Pr₂US₅ (space group Pnma, no. 62)
functional: r2SCAN
absolute local spin moment on U with SOC included and 4f moments omitted: 1.77 μ_B
net spin magnetisation M_spin of the non-4f electrons with SOC: 1.88 μB per formula unit

HoIr (space group Pm3̄m, no. 221)
functional: r2SCAN
absolute local spin moment on Ir with SOC included and 4f moments omitted: 0.23 μ_B

DyPaPo₄ (space group Imm2, no. 44)
functional: r2SCAN+rVV10
absolute local spin moment on Pa with SOC included and 4f moments omitted: 0.92 μ_B

PmPuBr₅ (space group P2₁/m, no. 11)
functional: r2SCAN+rVV10
absolute local spin moment on Pu with SOC included and 4f moments omitted: 5.08 μ_B
net spin magnetisation M_spin of the non-4f electrons with SOC: 5.84 μB per formula unit

K₂Nd₂US₆ (space group C2/m, no. 12)
functional: r2SCAN+rVV10
absolute local spin moment on U with SOC included and 4f moments omitted: 1.80 μ_B

K₂SmPuTe₄ (space group P2/m, no. 10)
functional: r2SCAN+rVV10
absolute local spin moment on Pu with SOC included and 4f moments omitted: 4.80 μ_B

Na₂Sm₂PaS₆ (space group C2/m, no. 12)
functional: r2SCAN+rVV10
absolute local spin moment on Pa with SOC included and 4f moments omitted: 0.86 μ_B
net spin magnetisation M_spin of the non-4f electrons with SOC: 0.95 μB per formula unit

double perovskite LiPr₂IrO₆
functional: r2SCAN
absolute local spin moment on Ir with SOC included and 4f moments omitted: 0.72 μ_B

ErPa₄O₁₀ (space group I4/m, no. 87)
functional: r2SCAN
absolute local spin moment on Pa with SOC included and 4f moments omitted: 0.42 μ_B
net spin magnetisation M_spin of the non-4f electrons with SOC: 2.18 μB per formula unit

Tm₆FeSb₂ (space group P6̄2m, no. 189)
functional: r2SCAN+rVV10
absolute local spin moment on Fe with SOC included and 4f moments omitted: 2.40 μ_B
net spin magnetisation M_spin of the non-4f electrons with SOC: 0.71 μB per formula unit